Simulation summary

compound; space group; system; functional; remark; result
gas-phase reaction SiHMe(OEt)2 → SiMe(OEt) + EtOH; -; -; transition-state theory on ωB97M-V//PBE0-D3(BJ); not checked against measurements; "log10 k_uni (s⁻¹) in the high-pressure limit at 200 °C -22.9; log10 k_uni (s⁻¹) in the high-pressure limit at 300 °C -16.5; log10 k_uni (s⁻¹) in the high-pressure limit at 400 °C -12.1"
H_i near the a-Al₂O₃/a-In₃GaZn₂O₈ interface; -; 3.6 Å from interface 2 in a-In₃GaZn₂O₈, bonded to 1 O for q = +1 and to 1 In + 1 Zn for q = -1; TASK; "one site in one model; one charge is only metastable; the glass itself may hold the carrier; the same calculation in HSE06 missed its lab check"; thermodynamic charge-state transition energy (+1/-1) measured from the valence band top of amorphous In₃GaZn₂O₈ 2.20 eV
(0001) slab in vacuum with 3 cation layers cleaved from bulk wurtzite GaN (space group P6_3mc); -; (2×2) cell, F⁻(ads) on the + face, H⁺(ads) on the − face, 3 of each per 35 Å²; r2SCAN+rVV10; not checked against measurements; "expansion (+) or contraction (−) of the 1–2 cation layer spacing relative to bulk (numbering starts at the face the polarization points toward) -0.1 %; expansion (+) or contraction (−) of the 2–3 cation layer spacing relative to bulk (numbering starts at the face the polarization points toward) 0.2 %"
reaction SiCl* → Cl* + Si* on Ru/Si-terminated CsCl-type RuSi(110); -; -; harmonic transition-state theory on optB88-vdW//rev-vdW-DF2; the same calculation in rev-vdW-DF2 missed its lab check on barriers; "log10(k1/s⁻¹), forward step, T = 200 °C 4.2; log10(k1/s⁻¹), forward step, T = 300 °C 5.7; log10(k1/s⁻¹), forward step, T = 400 °C 6.7; log10 of the site-normalized backward rate constant in s⁻¹ at unit coverages, 300 °C 11.5"
O vacancy in the vicinity of the a-InGaZn₄O₇/a-Al₂O₃ interface; -; 1.9 Å into the amorphous Al2O3 from interface 1, total charge +2, reaction: H in the O vacancy + H on a nearby anion → the vacancy + H2; HSE06 + transition-state theory with a kT/h prefactor; "one path at one site in one model; the reactants have a lower arrangement; not checked against measurements"; "base-10 logarithm of the zero-point-corrected forward rate in s⁻¹ at 125 °C 7.1; base-10 logarithm of the zero-point-corrected forward rate in s⁻¹ at 400 °C 9.7"
SiH₃F adspecies on the Si termination of Mo₅Si₃(110); -; -; r2SCAN+rVV10//rev-vdW-DF2; the same calculation in rev-vdW-DF2 missed its lab check; "adsorption energy ΔE_ads (exothermic negative) -1.41 eV; formation energy E_f with respect to gaseous HF, SiH₄ and H₂ -2.56 eV"
diamond cubic Si; Fd-3m; B on Si's site next to interstitial Li, charge 0, C3v symmetry, atom: the defect's B, with 4 Si and 1 Li as neighbours; r2SCAN meta-GGA; -; "on-site force constant along the stiffest axis (all other atoms fixed) 14.7 eV/Å²; self-force constant along the middle principal axis with the rest of the lattice frozen 10.7 eV/Å²; smallest eigenvalue of the on-site force-constant matrix with all other atoms held fixed 10.7 eV/Å²"
KAu3Sn3; Pmmn; r2SCAN structure, axes a < b < c; r2SCAN with spin–orbit coupling + Boltzmann transport with a constant mean free path; the same calculation in r2SCAN missed its lab check; "Hall carrier concentration nH at 295 K (from the magnitude of the mean RH) 7.76 ×10²² cm⁻³; 295 K Hall mobility per nm of MFP 0.372 cm² V⁻¹ s⁻¹"
the reaction Al(N(CH3)2)2* + TiBr4* → Al(N(CH3)2)2Br* + TiBr3* on Al-terminated γ-TiAl(110); -; -; harmonic transition-state theory on optB88-vdW//rev-vdW-DF2; "the same calculation in rev-vdW-DF2 missed its lab check on barriers; the program warned about an electronic state; close to its periodic image, so may depend on the cell's size"; log10 of the site-normalized backward rate constant in s⁻¹ at unit coverages, 300 °C 10.5
scission of the B–O bond in the borosilicate glass model cluster BF₂-OSi(OH)₃ by aqueous HF₂⁻; -; associative pathway, 3 additional explicit waters, etchant concentration 1 mol/L; r2SCAN-D4/SMD//B3LYP-D4; "this method missed its lab check; rough, as its top isn't a saddle; a lower path may exist"; "activation free energy at 25 °C (largest rise from the reactants or any earlier minimum) 112.9 kJ/mol; log10(k_Eyring/s⁻¹) per bond at 25 °C with 1 mol/L etchant -7.0"
AlHMe2 adsorbed on α-cristobalite SiO2(101) with 4.9 single silanols per nm²; -; coverage 0.61 per nm², intact; r2SCAN+rVV10; "this method missed its lab check; counts from the monomer, though the vapour can be largely dimers"; adsorbate binding energy Eb (more negative = stronger binding) -1.34 eV
the reaction 3 Ir(C2H4)2Cp(g) + 5/3 Si3H8(g) → Ir3Si5(s) + 3 CpH(g) + 6 C2H4(g) + 31/6 H2(g); -; -; optB88-vdW//rev-vdW-DF2; this method missed its lab check, putting depositions too far uphill; "ZPE-uncorrected reaction energy (electronic energies only) -5.94 eV; thermodynamic driving force as ΔG of reaction at 200 °C, each gas at 1 bar -12.04 eV; thermodynamic driving force as ΔG of reaction at 300 °C, each gas at 1 bar -13.23 eV; thermodynamic driving force as ΔG of reaction at 400 °C, each gas at 1 bar -14.40 eV"
(0001) surface of β-Si₃N₄ with NH₂ and NH coverages of 6.0 and 6.0 nm⁻²; -; "C atom (in a molecule with no bond to the surface; bonded to 3 H and C) of intact adsorbed acetic acid, adsorption density 0.67 nm⁻²"; r2SCAN ΔSCF on r2SCAN+rVV10 geometries; its lab check passed, but had no case like this; C 1s BE (vs. E_vac of the adsorbate-free surface, one-point calibration to experiment) 289.68 eV
reaction MoO(PhEt)* → MoO* + PhEt* on Mo(110); -; PhEt: ethylbenzene; RPBE//rev-vdW-DF2; the saddle has no imaginary mode on a rigid slab; activation barrier relative to the adsorbed reactant 0.68 eV
monoclinic HfO2; P21/c; N on O's site next to interstitial H, charge +2, at a 3-fold site of O, C1 symmetry, atom: the defect's N, with 1 H, 1 O and 2 Hf as neighbours; r2SCAN meta-GGA; -; "ωE (stiffest axis, all other atoms clamped) 993 cm⁻¹; middle principal Einstein frequency of the atom with the rest of the lattice held fixed 705 cm⁻¹; Einstein wavenumber along the softest principal axis (all other atoms fixed) 545 cm⁻¹"
am-InGaZnO₄; -; "In atom (with a share of the trapped electrons; neighbours O at 2.12, 2.15, 2.26 and 2.29 Å; nearest metal Zn at 2.99 Å; 2.86 Å from the defect) at interstitial H (charge -1; as a hydroxyl; nearest metals Zn at 2.6 Å, Zn at 2.7 Å, In at 2.7 Å, In at 2.9 Å and Zn at 3.4 Å)"; r2SCAN ΔSCF; "not checked against measurements; a learned potential made the glass; it may ionize in a larger cell; metals trap two of the electrons, and in HSE06 such forms are almost never as stable as charge +1; without the cell's charged background, about 0.2 eV higher per unit of positive charge"; ΔEB(In 3d) with respect to the pristine-film In average -0.74 eV
aluminium (Al); #225; Ta-O pair (Ta on Al's site and interstitial O), 108-site supercell, pair separation 2.16 Å, 3 common host neighbors, O coordinated by 3 Al; RPBE on rescaled r2SCAN geometries; "not checked against measurements; takes r2SCAN's k-mesh correction, which is too large for this functional; the interaction reaches far, so further shells and periodic images may matter"; binding energy (positive for attraction) -0.506 eV
α-aluminum(III) oxide; #167; vacancy-C pair (v(Al)–C(Al)), +1 charge state, S = 3/2, symmetry close to C1; HSE06 hybrid DFT; "a state with opposed spins is lower; the ground state is unsure"; "spin population summed over all Al atoms -0.05 electrons; spin population summed over all C atoms 0.00 electrons; spin population summed over all O atoms 3.05 electrons"
Co(CO)₂* → Co(CO)* + CO* on Co(0001); -; -; optB88-vdW//rev-vdW-DF2; the same calculation in rev-vdW-DF2 missed its lab check; activation barrier relative to the adsorbed reactant 0.29 eV
SiCO glass without hydrogen (carbon content 9 at.%, represented by Si₄₂C₁₀O₆₄); -; one NH3 molecule, bottleneck geometry for a single cell: centre to nearest atom of the empty glass 2.38 Å, ring composition 9 Si and 9 O, shortest guest–glass separation H···O 2.22 Å; r2SCAN on r2SCAN+rVV10 geometries; "not checked against measurements; the glass is a bond-switching model; for the intact gas, which may also react with the glass"; "activation energy for permeation, from the gas phase to the top of the easiest path through the glass 0.47 eV; diffusion barrier (highest point on the lowest-barrier path through the glass, relative to the lowest-energy site) 1.55 eV"
gas-phase ion-pair formation e⁻ + TiCl3(NEt2) → TiCl3⁻ + NEt2⁺ (rearranged) + e⁻; -; -; ωB97M-V//ωB97X-D3(BJ); "not checked against measurements; far from the other functionals"; thermodynamic threshold (T = 0 K) 5.82 eV
amorphous Ga-Zn oxide (Ga:Zn = 1:2); -; "Zn atom (bonded to 4 O; 3.56 Å from the defect) at an O vacancy holding one H (charge +1; as H on metal; the missing O was bonded to 2 Ga and 1 Zn; nearest metals Ga at 1.7 Å, Zn at 2.9 Å, Ga at 3.0 Å, Zn at 3.4 Å and Zn at 3.4 Å)"; HSE06 on r2SCAN geometries; "such values missed their lab check; a learned potential made the glass; the sign means little, as η is near 1"; nuclear quadrupole coupling constant C_Q of ⁶⁷Zn 18.3 MHz
gaseous HfCpBr⁺; -; doublet, cation of: bromo(cyclopentadienyl)hafnium; ωB97X-D3(BJ); -; "shortest central atom–ligand distance d(Hf–C) 2.361 Å; max. central atom-ligand distance d(Hf-C) 2.469 Å; Hf-Br internuclear distance 2.429 Å; ∠(Br–Hf–Cp_cent) 127 deg"
clean (110) facet of W; -; "reaction [CH3S]* + Hf(NMe2)4 → NMe2* + [CH3S]Hf(NMe2)3 (Hf(NMe2)4 = tetrakis(dimethylamido)hafnium) at a full inhibitor layer of methanethiol (bound by MeSH → CH3S* + ½ H2; 8.1 per nm²), less one molecule per cell,, 1.48 nm² supercell, gas pressure 10 Pa"; transition-state theory on r2SCAN+rVV10; "not checked against measurements; an inhibitor lifts off the surface, over an unknown barrier; from a constrained structure, not a true saddle; the reference layer relaxed to a lower form; with estimated vibrations"; "log₁₀ of the Arrhenius prefactor for the surface reaction starting from the adsorbed state, in s⁻¹, at 250 °C 8.5; log k (base 10, k in s⁻¹) for the surface reaction from the adsorbed state at 250 °C -23.4"